formula; case; method; remark; result
the reaction TiN* → Ti* + N* on N/Ti-terminated TiN(100); -; r2SCAN+rVV10//rev-vdW-DF2; this method puts whole depositions too far uphill; reaction energy with each species adsorbed separately 3.18 eV
3-layer stack of MoSi2N4 in AbBcBbA BcCaCcB AbBcBbA stacking; site order: bottom to top, uppercase = anion; optB86b-vdW; not checked against measurements; "valence band edge E_v relative to the vacuum above the top surface -5.518 eV; CBM energy referenced to the top-surface vacuum level -3.928 eV"
4H-SiC(0001), with one H on each top Si atom, after replacing 12.2 H per nm² by F; removal of one surface atom as CF4(g), 0.98 nm² cell; HSE06//r2SCAN+rVV10; "not checked against measurements; a rebuilt layer, which a real surface needn't reach; an upper bound; on the hexagonally stacked one of this polytype's two terraces"; E_rem, lowest value among the sites found, any ligands sourced from the surface 14.40 eV
reaction of adsorbed AlH₃F with adsorbed RuOF₃ to form adsorbed RuHOF₃ and AlH₂F on Ru(0001); -; harmonic transition-state theory on optB88-vdW//rev-vdW-DF2; "the same calculation in rev-vdW-DF2 missed its lab check on barriers; the path may rise further; only an estimate, as no saddle converged"; "log10 of the forward rate constant in s⁻¹ at 200 °C, per site at unit coverages 2.7; log10 of the forward rate constant in s⁻¹ at 300 °C, per site at unit coverages 4.4; log10 of the forward rate constant in s⁻¹ at 400 °C, per site at unit coverages 5.7; log10(k_rev/s⁻¹) at 300 °C, per site at unit coverages 8.5"